Q: What does r²SCAN give for Zr10RhSnSb4 (space group I422)?
A: The CIELAB lightness is 73, the a* (CIELAB colour) is 4, the b* value is 6 and the C* (CIELAB color) is 7.

Task: estimate the r²SCAN result for KTlPtF6 (space group P-31c).
Answer: per-atom electron population of the occupied Pt(5d) states 7.4, platinum 5d band centre (filled states only, valence band top at zero) -3.35 eV, per-atom electron population of the occupied F(2p) states 5.6 and fluorine 2p band centre (filled states only, valence band top at zero) -3.65 eV

Task: estimate the r²SCAN result for NbV2Al4 (space group I4/mmm).
Answer: smallest vanadium–vanadium separation d_min 2.56 angstrom, smallest aluminum–aluminum separation d_min 2.58 angstrom and NN Nb–Al separation 2.76 angstrom

Q: What does r²SCAN+U give for CsMnPO3F3 (space group P21)?
A: The band gap pressure coefficient is -31.9 meV/GPa, the calculated band gap volume deformation potential is 1.01 eV, the calculated volume deformation potential of the minimum direct band gap is 0.99 eV, the volume dependence of the magnetic moment, ∂ln m/∂ln V is 0.05 and the bulk modulus −V(∂P/∂V) is 31.7 GPa.

Q: What does r²SCAN give for Ba2Cu3ZnGe4 (space group P-4m2)?
A: The maximum ρλ over the transport axes is 33.6 ×10⁻¹⁶ Ω m².

Q: What does r²SCAN give for Y2NiIr3 (space group R-3m)?
A: The reflectance at a wavelength of 450 nm is 58 %, the reflectance at a wavelength of 550 nm is 57 %, the reflectance at a wavelength of 633 nm is 63 % and the reflectance at a wavelength of 650 nm is 65 %.

Q: What does r²SCAN give for Ti5MnGa2 (space group I4/mmm)?
A: The maximum ρλ over the transport axes is 29.6 ×10⁻¹⁶ Ω m² and the transport spin polarisation is 22 %.

Task: estimate the r²SCAN with spin–orbit coupling result for KVO2(SO4)·H2O (space group P212121).
Answer: spin-orbit-induced spin splitting in the valence band 0.00 meV and energy separation of the spin-split conduction bands 0.00 meV

Q: What does r²SCAN give for Sc2MgAl (space group P4/mmm)?
A: The average Bader volume per Sc atom is 14.8 Å3, the average Bader volume per Mg atom is 19.2 Å3 and the average Bader volume per Al atom is 33.1 Å3.

Q: What does r²SCAN give for ScAgAu4 (space group C2/m)?
A: The Fermi-level density of states is 0.40 per eV per atom.

Q: What does r²SCAN give for AgSeF6 (space group Fm-3m)?
A: The reflectance at a wavelength of 450 nm is 0.0 %, the reflectance at a wavelength of 550 nm is 40 %, the reflectance at a wavelength of 633 nm is 81 % and the reflectance at a wavelength of 650 nm is 73 %.

Q: What does r²SCAN give for Ir2TaSi (space group Cmcm)?
A: The average Bader volume per Ir atom is 18.8 Å3, the average Bader volume per Ta atom is 12.8 Å3 and the average Bader volume per Si atom is 8.5 Å3.

Q: What does r²SCAN give for Ca2PtGaO6 (space group P21/c)?
A: The second-order elastic constant C44 is 98.1 GPa, the second-order elastic constant C55 is 75.8 GPa, the second-order elastic constant C66 is 68.7 GPa, the second-order elastic constant C15 is -5.1 GPa, the second-order elastic constant C25 is -6.1 GPa and the second-order elastic constant C35 is 8.5 GPa.

Task: estimate the r²SCAN+rVV10 result for MgSn3Br8 (space group C222).
Answer: per-atom electron population of the occupied Sn(5s) states 2.0, tin 5s band centre (filled states only, valence band top at zero) -5.78 eV, per-atom electron population of the occupied Sn(5p) states 1.5, per-atom electron population of the occupied Br(4p) states 5.4 and bromine 4p band centre (filled states only, valence band top at zero) -3.19 eV

Q: What does HSE06 give for InAlSe2 (space group C2/c)?
A: The calculated energy band gap is 0.57 eV.

Task: estimate the r²SCAN+rVV10 result for Cs2LiTmBr6 (space group Fm-3m).
Answer: m*_DOS (electrons) 3.0 m_0, effective DOS Nc (T = 300 K) 1.3e+20 per cm³, energy offset of the second conduction band from the first 0.00 eV, effective hole mass 1.6 m_0, density-of-states mass md* for holes 6.2 m_0 and effective density of states for holes at T = 300 K 3.9e+20 per cm³

Q: What does r²SCAN shifted to the HSE06 gap with spin–orbit coupling give for Tl2PbCl2F2 (space group I4/mmm)?
A: The refractive index at 589 nm (E ⊥ c) is 2.09 and the c-axis refractive index at 589 nm is 2.29.

Q: What does r²SCAN give for TiCr5Ga2 (space group P-4m2)?
A: The K0 is 96 GPa.

Q: What does r²SCAN shifted to the HSE06 gap give for BeSb2O6 (space group P42/mnm)?
A: The threshold energy for direct absorption of 1 per micrometer is 4.31 eV, the calculated absorption edge offset above Eg is 0.85 eV, the threshold energy for direct absorption of 10 per micrometer is 5.37 eV, the direct absorption coefficient at 589 nm is 0.00 per μm and the ideal PCE at 0.5 μm absorber thickness (direct transitions only) is 0.0 %.

Q: What does r²SCAN give for Mg15In4Ga (space group P4/mmm)?
A: The per-atom electron population of the occupied In(5s) states is 1.7, the centroid of the occupied In 5s PDOS (EF = 0) is -5.60 eV, the per-atom electron population of the occupied In(5p) states is 3.5, the centroid of the occupied In 5p PDOS (EF = 0) is -2.49 eV, the per-atom electron population of the occupied Ga(4s) states is 1.7 and the centroid of the occupied Ga 4s PDOS (EF = 0) is -6.08 eV.

Task: estimate the r²SCAN result for HfAgGa2 (space group P4/mmm).
Answer: plasma energy 5.38 eV, r.m.s. Fermi speed 7.95 ×10⁵ m/s, ρ0 × λ 14.4 ×10⁻¹⁶ Ω m², lowest plasma frequency ωp 4.93 eV, maximum plasma energy ħω_p 6.19 eV and ρλ along the most favorable axis 10.5 ×10⁻¹⁶ Ω m²

Q: What does r²SCAN give for ScCo4In (space group F-43m)?
A: The Sc-site Vzz is 0.00 ×10²¹ V/m², the Co-site Vzz is -2.96 ×10²¹ V/m², the ηQ(Co) is 0.00, the magnitude of CQ(Co) is 30.0 MHz, the highest Co NQR frequency is 6.44 MHz and the In-site Vzz is 0.00 ×10²¹ V/m².

Task: estimate the r²SCAN result for FePt2 (space group C2/m).
Answer: net magnetization 1.04 T and spin polarization at the Fermi level -41 %

Task: estimate the HSE06 result for K2AgSbS4 (space group Pnn2).
Answer: calculated energy band gap 2.20 eV

Q: What does r²SCAN give for Y2CuZn2 (space group Immm)?
A: The Y-site Vzz is 2.24 ×10²¹ V/m², the ηQ(Y) is 0.27, the Cu-site Vzz is -1.41 ×10²¹ V/m², the ηQ(Cu) is 0.49, the magnitude of CQ(Cu) is 7.50 MHz and the highest Cu NQR frequency is 3.90 MHz.

Q: What does r²SCAN give for CeYCu2O2Te2 (space group P4mm)?
A: The Y-site Vzz is 10.3 ×10²¹ V/m², the ηQ(Y) is 0.06, the Cu-site Vzz is 0.64 ×10²¹ V/m², the ηQ(Cu) is 0.85, the magnitude of CQ(Cu) is 3.39 MHz and the highest Cu NQR frequency is 1.89 MHz.

Q: What does r²SCAN give for LaY3Sc4O12 (space group Pm)?
A: The energy above hull (E_hull) is 20 meV per atom, the cohesive energy (E_coh) is 7.16 eV/atom and the ρ_calc is 5.15 g/cm3.

Task: estimate the r²SCAN+rVV10 result for NiBi4 (space group P4/nbm).
Answer: average Bader volume per Ni atom 15.1 Å3 and average Bader volume per Bi atom 29.7 Å3

Task: estimate the r²SCAN result for LaPt2B (space group P6222).
Answer: NN Pt–B separation 2.13 angstrom and NN La–B separation 3.08 angstrom

Q: What does r²SCAN give for Ti4Ir2N (space group Fd-3m)?
A: The NN Ti–N separation is 2.15 angstrom and the NN Ti–Ir separation is 2.55 angstrom.

Q: What does r²SCAN give for V4Au2CN (space group P-3m1)?
A: The density of states at the Fermi energy including spin-orbit interaction is 0.57 per eV per atom.

Q: What does r²SCAN+U give for Co4Nb2O9 (space group P-3c1)?
A: The average Bader charge of Co is 1.43 e, the average Bader charge of Nb is 2.83 e and the average Bader charge of O is -1.26 e.